Within r²SCAN+rVV10, NaLiCa2Cl6 [R3] is found to have a m<sub>h</sub>* (ab plane) of 7.2 m_0 and a c-axis hole mass m<sub>h</sub>,c of 2.8 m_0.
Within r2SCAN meta-GGA, CdSbS<sub>2</sub>Cl [Pnma] is found to have a m<sub>h</sub>* along b of 2.1 m_0, a c-axis hole mass m<sub>h</sub>,c of 2.7 m_0 and a m<sub>h</sub>* along a of 3.2 m_0.
Within r²SCAN+rVV10, KYZnCl6 [P-31c] is found to have a m<sub>h</sub>* (ab plane) of 6.7 m_0 and a c-axis hole mass m<sub>h</sub>,c of 49 m_0.
alpha-MnMoO<sub>4</sub> [C2/m] was studied in r²SCAN+U, where its effective hole mass along a direction tilted 25° from the normal to the a–b plane equals 2.8 m_0 and its m<sub>h</sub>* along b equals 3.5 m_0.
Within r²SCAN+rVV10, Na<sub>2</sub>Pd(OH)<sub>6</sub> [P-3] is found to have a m<sub>h</sub>* (ab plane) of 6.2 m_0 and a c-axis hole mass m<sub>h</sub>,c of 2.3 m_0.
Within r2SCAN meta-GGA, AuRuF<sub>6</sub> (gold ruthenium fluoride) [R-3] is found to have a m<sub>h</sub>* (ab plane) of 1.3 m_0 and a c-axis hole mass m<sub>h</sub>,c of 1.4 m_0.
Mn3Cr3O8 [C2/m] was studied in r²SCAN+U, where its effective hole mass along a direction tilted 21° from the normal to the a–b plane equals 1.0 m_0, its m<sub>h</sub>* along b equals 2.7 m_0 and its m*<sub>h</sub> (∥ [10−1]) equals 33 m_0.
Within r2SCAN meta-GGA, Ca<sub>4</sub>CrN<sub>4</sub> (calcium chromium nitride) [Pnma] is found to have a m<sub>h</sub>* along b of 0.86 m_0, a c-axis hole mass m<sub>h</sub>,c of 5.7 m_0 and a m<sub>h</sub>* along a of 14 m_0.
Within r²SCAN+rVV10, CsPbNpTe3 [P21/m] is found to have a m<sub>h</sub>* along b of 0.28 m_0 and a hole effective mass at 2 degrees from the crystallographic a direction of 22 m_0.
Within r²SCAN+U, Li<sub>4</sub>FeVTe<sub>2</sub>O<sub>12</sub> [P1] is found to have a hole effective mass at 9° from [110] of 3.0 m_0 and a hole effective mass at 14° from [1−10] of 21 m_0.
MnVO<sub>4</sub> (manganese vanadium oxide) [Imma] was studied in r²SCAN+U, where its c-axis hole mass m<sub>h</sub>,c equals 3.4 m_0, its m<sub>h</sub>* along a equals 3.7 m_0 and its m<sub>h</sub>* along b equals 19 m_0.
Within r²SCAN+rVV10, C<sub>16</sub>H<sub>12</sub>Ag<sub>2</sub>N<sub>8</sub> [P-1] is found to have a hole effective mass at 4 degrees from the crystallographic a direction of 1.5 m_0, a hole effective mass m<sub>h</sub>* at 16° from the b* axis of 3.1 m_0 and an effective hole mass along a direction tilted 20° from the normal to the a–b plane of 6.6 m_0.